Simulation summary

transition-state theory on HSE06-D3(BJ)//r2SCAN+rVV10 run on wurtzite CoO(0001) with 5.7 bridging OH per nm² (a model of native cobalt oxide), reaction [C2H3O2]* + MoO2Cl2 → Cl* + [C2H3O2]MoO2Cl* at a full inhibitor layer of acetic acid (bound by AcOH + OH* → C2H3O2* + H2O; 5.7 per nm²), 1.40 nm² cell, gas at 10 Pa (remark: not checked against measurements; from a constrained structure, not a true saddle; in the adsorbed product the ligand only bridges to the surface; its electronic state is in doubt; the product can fall back, so it assumes a further step that takes 1 s; with estimated vibrations) finished: log10(net TOF / s⁻¹) at 250 °C, without competing reactions = -5.1, log10(net TOF / s⁻¹) at 400 °C, without competing reactions = -6.8, log10(net TOF / s⁻¹) at 550 °C, without competing reactions = -7.9
transition-state theory on rev-vdW-DF2//r2SCAN+rVV10 run on amorphous HfO2 film surface with an areal OH density of 6.7/nm², reaction [C4H9S]* + Hf(NMe2)4 → NMe2* + [C4H9S]Hf(NMe2)3 (Hf(NMe2)4 = tetrakis(dimethylamido)hafnium) at a full inhibitor layer of butanethiol (bound by BuSH + OH* → C4H9S* + H2O; 3.3 per nm²), 1.19 nm² cell, gas at 10 Pa (remark: not checked against measurements; from a constrained structure, not a true saddle; one patch of a glass that a learned potential made; with estimated vibrations) finished: log10(net TOF / s⁻¹) at 150 °C, without competing reactions = -14.1, log10(net TOF / s⁻¹) at 250 °C, without competing reactions = -12.9, log10(net TOF / s⁻¹) at 350 °C, without competing reactions = -12.0